First-principles data

| compound | symmetry | system | functional | displacement d_max of the most displaced host atom [Å] |
|---|---|---|---|---|
| VRh3 | No. 194 | neutral N interstitial, simulation box of 24 atoms | r²SCAN | 0.133 |